Simulation summary

Calculations on Ba₂SrReO₆ (#12) with HSE03 yield a computed band gap of 0.0 eV. With GAM, we obtain for WSi₃C₄ (#42) a computed band gap of 0.0 eV. With PBEsol+U, we obtain for ZnTe (Pmmn) a computed band gap of 1.3 eV. Experimentally, ZnTe (F-43m) has a band gap of 2.26 eV (bulk). Calculations on the (110) surface of Pt4Ni4Ga (I4/mmm) (11.1 Å film) with HSE yield a computed band gap of 0.0 eV.